Computed values

crystal  space group  functional  result
Cs2InBr5  I4mm  hybrid DFT (HSE06)  C44 3.48 GPa; Poisson's ratio (Voigt–Reuss–Hill average) 0.350; longitudinal sound speed in the polycrystalline material 1.744 km s⁻¹; vt (polycrystal) 0.837 km s⁻¹; Debye temperature (elastic) 79.58 K
chalcopyrite MgSiP2  -  DFT (PBEsol)  C44 50.03 GPa; Poisson's ratio (Voigt–Reuss–Hill average) 0.315; longitudinal sound speed in the polycrystalline material 7.188 km s⁻¹; vt (polycrystal) 3.739 km s⁻¹; Debye temperature (elastic) 453.6 K
NaPoSe2  I41/amd  PET-MAD-S 1.6 (machine-learned potential)  C44 12.30 GPa; Poisson's ratio (Voigt–Reuss–Hill average) 0.285; longitudinal sound speed in the polycrystalline material 3.384 km s⁻¹; vt (polycrystal) 1.854 km s⁻¹; Debye temperature (elastic) 205.1 K
Bi2Sr2Ba2S  I4/mmm  PET-OMat-S (machine-learned potential)  C44 11.72 GPa; maximum phonon frequency at Γ (simulation cell) 302.1 cm^-1; Poisson's ratio (Voigt–Reuss–Hill average) 0.247; longitudinal sound speed in the polycrystalline material 3.164 km s⁻¹; vt (polycrystal) 1.835 km s⁻¹; Debye temperature (elastic) 175.7 K